Simulation summary

| crystal | symmetry | case | functional | remark | result | lab value |
|---|---|---|---|---|---|---|
| rhombohedral Sb4TeSe5 | R-3m, rhombohedral | - | r2SCAN+rVV10 | - | bulk modulus 34 GPa | - |
| tetragonal BeAl2C2 | I-42d, tetragonal | - | G₀W₀@r2SCAN | - | calculated least direct gap by G0W0 with spin-orbit coupling 1.70 eV; calculated excess of the least direct gap over the band gap by G0W0 with spin-orbit coupling 0.00 eV | - |
| cubic LuZrCo4(110) surface | F-43m, cubic | nonmagnetic calculation | PBEsol | - | work function 4.08 eV | - |
| C11b niobium disilicide(110) surface | - | - | r²SCAN | - | surface energy 1.96 J/m² | - |
| tetragonal Zn2SeS | I-42d, tetragonal | temperature: 300 | Boltzmann equation in PET-MAD, on a structure that the potential relaxed and DFT didn't | - | share of the lattice thermal conductivity that is tunnelling between modes at 300 K by the Boltzmann equation in a learned potential 1.00 %; share of the heat-carrying phonons' scattering that is by four-phonon collisions at 300 K by the Boltzmann equation in a learned potential 15.0 %; free path beyond which half of the heat is carried at 300 K by the Boltzmann equation in a learned potential 262.5 nm; lattice thermal conductivity along a at 300 K by the Boltzmann equation in a learned potential 19.41 W/(m K); lattice thermal conductivity along b at 300 K by the Boltzmann equation in a learned potential 19.41 W/(m K); lattice thermal conductivity along c at 300 K by the Boltzmann equation in a learned potential 19.19 W/(m K) | - |
| orthorhombic InTaS3 | Pnma, orthorhombic | - | r2SCAN+rVV10 | - | bulk modulus 28 GPa | - |
| Li6GeSbS2 | I4/mmm | - | r2SCAN, for the best-conducting or the mean polarisation | above a zero of ε1 at 2.98 eV that is too damped to count | energy of the lowest plasmon for the best-conducting or the mean polarisation 14.83 eV | - |
| Na3GaP2 | Ibam | - | r2SCAN+rVV10 | - | shear modulus 15 GPa; Young's modulus 37 GPa | - |
| CsGaSb3As | Pnma | - | r2SCAN+rVV10 | - | net magnetic moment 0.00 μB per atom | - |
| tetragonal La4310(101) surface | I4/mmm, tetragonal | - | r²SCAN | - | surface energy 1.38 J/m² | - |
| LiCu5V2S8 | P-42m | temperature: 300 | HSE06 | - | lattice thermal conductivity in its best direction at 300 K by the Boltzmann equation in HSE06 7.15 W/(m K); mean lattice thermal conductivity with one isotope of each element at 300 K by the Boltzmann equation in HSE06 5.95 W/(m K); share of the heat-carrying phonons' scattering that is by four-phonon collisions at 300 K by the Boltzmann equation in HSE06 16.3 %; free path beyond which half of the heat is carried at 300 K by the Boltzmann equation in HSE06 134.0 nm; lattice thermal conductivity along a at 300 K by the Boltzmann equation in HSE06 7.15 W/(m K); lattice thermal conductivity along b at 300 K by the Boltzmann equation in HSE06 7.15 W/(m K) | - |
| Mg2SiO4 | Cmc21 | - | r²SCAN | - | density 3.85 g/cm³; energy above competing phases 208 meV/atom; cohesive energy 5.65 eV/atom | Mg2SiO4 (forsterite, Pnma): density 3.2 g/cm³ |
| monoclinic SrCu4Zn2 | P21/c, monoclinic | - | r²SCAN | - | formation energy -0.09 eV per atom | - |
| cubic Lu3InO6 | Ia-3, cubic | - | r²SCAN | - | volume 13.7 Å³ per atom | - |
| cubic LiPtIn2 | Fm-3m, cubic | - | r²SCAN | - | density 10.24 g/cm³; energy above competing phases 21 meV/atom; cohesive energy 3.61 eV/atom; states at Fermi level 0.23 per eV per atom | - |
| orthorhombic Pt2SiS2(011) surface | Pbcn, orthorhombic | - | r²SCAN | - | surface energy 0.82 J/m² | - |
| orthorhombic Be2BAsSe2 | Cmc21, orthorhombic | - | HSE06 | - | formation energy -0.50 eV per atom | - |
| rhombohedral Y4ON3 | R-3m, rhombohedral | - | r²SCAN | - | net magnetic moment 0.00 μB per atom | - |
| pyrochlore iridate Y2Ir2O7 | - | - | r²SCAN | - | volume 11.9 Å³ per atom | - |
| monoclinic Sr4LaPt2 | C2/c, monoclinic | - | r²SCAN | - | volume 35.6 Å³ per atom | - |
| SnGeSi2 | I212121 | - | r²SCAN | - | bulk modulus 74 GPa | - |
| orthorhombic osmium disilicide | Cmce, orthorhombic | - | r²SCAN | - | electronic permittivity by r2SCAN 15.43 | - |
| tetragonal TiGeO4 | I-4m2, tetragonal | temperature: 300 | Boltzmann equation in PET-MAD, on a structure that the potential relaxed and DFT didn't | - | share of the lattice thermal conductivity that is tunnelling between modes at 300 K by the Boltzmann equation in a learned potential 2.13 %; share of the heat-carrying phonons' scattering that is by four-phonon collisions at 300 K by the Boltzmann equation in a learned potential 3.8 %; free path beyond which half of the heat is carried at 300 K by the Boltzmann equation in a learned potential 38.8 nm; lattice thermal conductivity along a at 300 K by the Boltzmann equation in a learned potential 19.73 W/(m K); lattice thermal conductivity along b at 300 K by the Boltzmann equation in a learned potential 19.73 W/(m K); lattice thermal conductivity along c at 300 K by the Boltzmann equation in a learned potential 16.66 W/(m K) | - |
| orthorhombic PbHfO4 | P21212, orthorhombic | - | HSE06 | - | formation energy -2.16 eV per atom | - |
| rhombohedral Hg3Ta4O12 | R3m, rhombohedral | - | r²SCAN | - | formation energy -2.32 eV per atom | - |
| rhombohedral Zn2Sn3Te5 | R3m, rhombohedral | - | HSE06+D3 | - | formation energy -0.36 eV per atom | - |
| monoclinic BaSrErSbO6 | Cm, monoclinic | - | r2SCAN+rVV10 | 4f moments left out | net magnetic moment 0.00 μB per atom | - |
| KBiO2 | C2/c | (010) surface | r2SCAN+rVV10 | - | surface energy 0.33 J/m² | - |
| orthorhombic CuNbMoTe4 | Pbcm, orthorhombic | temperature: 300, mass of: Cu, mass: 250.0 | Boltzmann equation in r2SCAN, with Cu's mass set to 250 | - | share of the lattice thermal conductivity that is tunnelling between modes at 300 K by the Boltzmann equation in r2SCAN, with one element's mass changed 1.61 %; share of the heat-carrying phonons' scattering that is by four-phonon collisions at 300 K by the Boltzmann equation in r2SCAN, with one element's mass changed 4.2 %; free path beyond which half of the heat is carried at 300 K by the Boltzmann equation in r2SCAN, with one element's mass changed 175.3 nm; lattice thermal conductivity along a at 300 K by the Boltzmann equation in r2SCAN, with one element's mass changed 5.25 W/(m K); lattice thermal conductivity along b at 300 K by the Boltzmann equation in r2SCAN, with one element's mass changed 3.02 W/(m K); lattice thermal conductivity along c at 300 K by the Boltzmann equation in r2SCAN, with one element's mass changed 5.33 W/(m K) | - |
| CuFe2O4H | R-3m | - | HSE06 | - | calculated band gap 1.97 eV | - |
| SrNd3Ti4O12 | Pm | - | r²SCAN | - | volume 12.1 Å³ per atom | - |
| tetragonal CuBe2BS4 | I-4, tetragonal | - | r2SCAN+rVV10 | - | volume 14.2 Å³ per atom | - |